First-principles data

Within r2SCAN+rVV10, the etch step I(g) → I (on its neighbour Si), with the surface's Si-Si (the named bond) parted, and Si-H formed (the first reaction of I• near the Si-Si dimer bond of (*Si)2(*SiH)SiI) on Si(100)-(2×1) slab fully H-capped at the dimers, one H per dimer atom (1.18 nm² cell) (remark: without the halogen atom's spin-orbit coupling) is found to have a zero-point vibrational energy correction to the reaction energy, separated reactants to product of -0.07 eV.